Calculated properties

1L-WSe2/1L-MoSeTe | r2SCAN+rVV10 | interlayer binding energy 17.4 meV/Å^2 | interlayer distance d 3.75 Å | interface dipole 0.0484 eV
1L-SnSb2Te4/1L-WSTe | r2SCAN+rVV10 | interlayer binding energy 16.3 meV/Å^2 | interlayer distance d 3.81 Å | interface dipole 0.117 eV
1L-InOBr/1L-HfNI | r2SCAN+rVV10 | interlayer binding energy 11.8 meV/Å^2 | interlayer distance d 3.62 Å | interface dipole 0.0331 eV
1L-PtTeSe/1L-Sb2Te2Se | r2SCAN+rVV10 | interlayer binding energy 15.8 meV/Å^2 | interlayer distance d 3.43 Å | interface dipole 0.221 eV
1L-SrFI/1L-SnSe2 | r2SCAN+rVV10 | interlayer binding energy 9.99 meV/Å^2 | interlayer distance d 3.72 Å | interface dipole -0.0602 eV
1L-BiTeBr/1L-ZrSeS | r2SCAN+rVV10 | interlayer binding energy 10.8 meV/Å^2 | interlayer distance d 3.39 Å | interface dipole -0.0570 eV
1L-BiITe/1L-MoxW1−xTe2 (x = 0.75) | r2SCAN+rVV10 | interlayer binding energy 14.1 meV/Å^2 | interlayer distance d 3.78 Å | interface dipole 0.0302 eV
1L-MgCl2/1L-PtO2 | r2SCAN+rVV10 | interlayer binding energy 12.4 meV/Å^2 | interlayer distance d 3.04 Å | interface dipole -0.0642 eV
LaOCl on HfS2 | r2SCAN+rVV10 | interlayer binding energy 11.7 meV/Å^2 | interlayer distance d 3.30 Å | interface dipole -0.0754 eV
1L-PtTeS/1L-HfSe2 | r2SCAN+rVV10 | interlayer binding energy 14.7 meV/Å^2 | interlayer distance d 3.30 Å | interface dipole 0.132 eV
1L-LaOBr/1L-SnS | r2SCAN+rVV10 | interlayer binding energy 12.6 meV/Å^2 | interlayer distance d 3.48 Å | interface dipole -0.136 eV
1L-WTeS/1L-MoxW1−xSe2 (x = 0.75) | r2SCAN+rVV10 | interlayer binding energy 17.5 meV/Å^2 | interlayer distance d 3.43 Å | interface dipole 0.0338 eV
1L-GeI2/1L-PtS2 | r2SCAN+rVV10 | interlayer binding energy 12.3 meV/Å^2 | interlayer distance d 3.58 Å | interface dipole -0.125 eV
1L-WSTe/1L-BiTeBr | r2SCAN+rVV10 (remark: unreliable, as it has next to no gap) | interlayer binding energy 13.8 meV/Å^2 | interlayer distance d 3.65 Å | interface dipole -0.571 eV
1L-phosphorene/1L-MoSe2 | r2SCAN+rVV10 | interlayer binding energy 18.5 meV/Å^2 | interlayer distance d 3.51 Å | interface dipole 0.0332 eV
1L-InOBr/1L-HfSe2 | r2SCAN+rVV10 | interlayer binding energy 10.9 meV/Å^2 | interlayer distance d 3.45 Å | interface dipole -0.0356 eV